Simulation summary

[r2SCAN shifted to the HSE06 gap] SrY2F8 in C2/m: refractive index at long wavelengths = 1.53, electronic permittivity = 2.33, refractive index at 589 nm = 1.54, birefringence at long wavelengths = 0.025, birefringence at 589 nm = 0.026, Abbe number = 100
[r2SCAN shifted to the HSE06 gap] strontium bismuth oxide (SrBiO3) in R3: refractive index at long wavelengths = 2.11, electronic permittivity = 4.47, refractive index at 589 nm = 2.24, birefringence at long wavelengths = 0.128, birefringence at 589 nm = 0.187, Abbe number = 8.4
[r2SCAN shifted to the HSE06 gap] KMoO6P in Fddd: refractive index at long wavelengths = 1.80, electronic permittivity = 3.22, refractive index at 589 nm = 1.83, birefringence at long wavelengths = 0.127, birefringence at 589 nm = 0.138, Abbe number = 29
[r2SCAN shifted to the HSE06 gap] Mg2Ge3O8 in C2/m: refractive index at long wavelengths = 1.78, electronic permittivity = 3.17, refractive index at 589 nm = 1.80, birefringence at long wavelengths = 0.051, birefringence at 589 nm = 0.053, Abbe number = 59